Crystal & Symmetry & Theory & Volume [Å³/atom] \\
\hline
AgCu$_{2}$Sn & P4/mmm, no. 123 & PBE & 16.3 \\